First-principles data

Within DFT (LDA), a (110)-oriented surface of Ti-Mn-Pt-Al compound TiMnPtAl in F-43m, cubic (4.2 Å thick) (remark: doubtful) is found to have a work function of 4.2 eV.

A sheet of ZrVS2Se2 in P2/m (2 layers) was studied in DFT (LDA), where its work function equals 5.8 eV.

A (111)-oriented surface of magnesium scandium nitride Mg2Sc6N in Fm-3m, cubic (15.7 Å thick) was studied in HISS, where its work function equals 4.1 eV.

The (100) surface of CaMgCu in P4/nmm (12.7 Å film) was studied in r2SCAN+D3(BJ), where its work function equals 3.2 eV.

Within DFT-r2SCAN, a (100)-oriented surface of B19 MoRh (8.8 Å thick) is found to have a work function of 4.6 eV.

Within DFT (LDA), the (10-10) surface of Sc2C in P-3m1 (8.5 Å film) is found to have a work function of 2.0 eV.

The (100) surface of Nb8Mn in I4/mmm (4.8 Å film) was studied in DFT-PBEsol, where its work function equals 3.8 eV.

A (110)-oriented surface of Fe-Co-Pt-Ni compound Fe2CoPt2Ni in P4mm, tetragonal (5.6 Å thick) was studied in DFT-PBEsol, where its work function equals 5.1 eV.